Within r²SCAN+rVV10, RbAcTe2 (Fm-3m) is found to have a bulk modulus of 42 GPa.

Within a learned potential (on structures that it relaxed and DFT didn't), Sc2Ir5AlB2 (P4/mbm) (ion: B, by: vacancy, directions: 1) is found to have a migration barrier for B by vacancies along the easiest path, by a learned potential of 2.74 eV.

ZnCoO2 (Pna21) was studied in r²SCAN+U, where its largest atomic moment equals 2.47 μB, its magnetisation equals 0.00 T and its lead of parallel spins over the best other order equals -27 meV per magnetic atom.

Zr3Nb2Sn2Si (I4/m) was studied in r²SCAN, where its density equals 7.58 g/cm³, its energy above competing phases equals 76 meV/atom, its cohesive energy equals 5.71 eV/atom and its states at Fermi level equals 0.63 per eV per atom.

Within r²SCAN, Mo9Ge (P42/mmc) is found to have a magnetic moment of 0.00 μB per atom.

Cu3FeSc3RhO9 (P3m1) was studied in r²SCAN+U, where its theoretical band gap equals 0.48 eV.

Sr2SnC3 (C2/m) was studied in r²SCAN (remark: the magnetic order is undecided), where its largest atomic moment equals 0.06 μB, its magnetisation equals 0.02 T and its size of the spin polarisation at Fermi level equals 3 %.

The (113) surface of Be4Te3Se (P-4m2) was studied in r²SCAN, where its surface energy equals 0.57 J/m².

La2(Te2O5)(SO3)(SO4) (P1) was studied in r²SCAN+rVV10, where its theoretical band gap equals 2.58 eV.

Within r²SCAN+U, ZnCrF4 (P-1) is found to have a formation energy of -2.61 eV per atom.

Within r²SCANh, K10MgSc8GeS20 (P2/m) is found to have a magnetic moment of 0.00 μB per atom.

AuF (Cmcm) was studied in r²SCAN, where its magnetic moment equals 0.00 μB per atom.

Fe6Ir7Ga (R-3) was studied in r²SCAN, where its volume equals 13.4 Å³ per atom.

Within r²SCAN, Cu2ZnI4 (I-42m) is found to have a volume of 31.4 Å³ per atom.

Within r²SCAN, Ba2LuO3(O2) (Pmmn) (remark: the magnetic order is undecided) is found to have a magnetic moment of 0.12 μB per atom.

NiPd2Hg (P4/mmm) was studied in r²SCAN, where its formation energy equals -0.07 eV per atom.

In3B4 (C2/m) was studied in GGA-PBEsol, where its theoretical band gap equals 0.00 eV.

Within r²SCAN, the (001) surface plane of MnInAs (P4/nmm) is found to have a work function of 3.95 eV.

Within r²SCAN+rVV10, the (410) surface plane of FeTe2 (Pnma) (spin polarization neglected) is found to have an ionization energy of 4.68 eV.

Within r²SCAN, under hydrostatic pressure, Rb3OI (Pm-3m) is found to have a bulk modulus under hydrostatic pressure of 19 GPa.

Within r²SCAN, Na2BaSiO4 (P213) is found to have a density of 4.20 g/cm³, an energy above competing phases of 54 meV/atom and a cohesive energy of 5.18 eV/atom.

Within r²SCAN, Nb2VN3 (P-3m1) is found to have a density of 7.56 g/cm³, a cohesive energy of 6.62 eV/atom and a states at Fermi level of 0.289 per eV per atom.

MnCo2Ga4 (Cmmm) was studied in r²SCAN, where its volume equals 13.6 Å³ per atom.

CuBS2 (I-42d) (temperature: 300, mass of: Cu, mass: 107.9) was studied in Boltzmann equation in PET-MAD, on a structure that the potential relaxed and DFT didn't, with Cu's mass set to 107.9, where its mean lattice thermal conductivity at 300 K by the Boltzmann equation in a learned potential, with one element's mass changed equals 10.30 W/(m K), its lattice thermal conductivity in its best direction at 300 K by the Boltzmann equation in a learned potential, with one element's mass changed equals 11.50 W/(m K), its lattice thermal conductivity in its worst direction at 300 K by the Boltzmann equation in a learned potential, with one element's mass changed equals 9.70 W/(m K), its ratio of the best direction's lattice thermal conductivity to the worst's at 300 K by the Boltzmann equation in a learned potential, with one element's mass changed equals 1.19, its mean lattice thermal conductivity with one isotope of each element at 300 K by the Boltzmann equation in a learned potential, with one element's mass changed equals 10.49 W/(m K) and its mean width of the phonons, as a share of their frequency, at 300 K by the Boltzmann equation in a learned potential, with one element's mass changed equals 1.87 %.